DFT results

Calculations on a short-circuited Mo(110)/Hf<sub>0.5</sub>Zr<sub>0.5</sub>O<sub>2</sub>(001)/Mo(110) capacitor with a polar Pca2_1 film (8 cation planes thick, ordered alloy, bcc Mo strained to fit the film, single domain, polarization counted from cubic fluorite, with Ge in place of all the outermost cations at its top interface, polarized toward the top interface, at the interface that the polarization points away from) with r²SCAN+rVV10 (remark: not checked against measurements; an interface reacted) yield an areal density of contacts from the film's O to the electrode's Mo of 18.9 per nm², a shortest length of contacts from the film's O to the electrode's Mo of 2.08 Å, a mean length of contacts from the film's O to the electrode's Mo of 2.19 Å, an areal density of contacts from the film's Hf to the electrode's Mo of 12.6 per nm², a shortest length of contacts from the film's Hf to the electrode's Mo of 2.94 Å and a mean length of contacts from the film's Hf to the electrode's Mo of 3.40 Å.